Calculated properties

We ran PET-OMat-S (machine-learned potential) on Ag2In4BiSbTe4 (C222) and found that its S-wave velocity of the polycrystalline material is 1.535 km s⁻¹ and its elastic Debye temperature θD is 154.8 K. When SrCa₅HfO₈ (Immm) is calculated with MACE-MPA-0 (machine-learned potential), the S-wave velocity of the polycrystalline material is 3.897 km s⁻¹ and the elastic Debye temperature θD is 518.1 K. We ran HSE06 hybrid DFT on AgBC4N4 (P-43m) (remark: doubtful: two programs disagree under PBEsol) and found that its S-wave velocity of the polycrystalline material is 1.518 km s⁻¹ and its elastic Debye temperature θD is 191.5 K. We ran PET-OMAD-S (machine-learned potential) on SrAgAl₅Ga (P4mm) and found that its S-wave velocity of the polycrystalline material is 2.735 km s⁻¹ and its elastic Debye temperature θD is 334.4 K.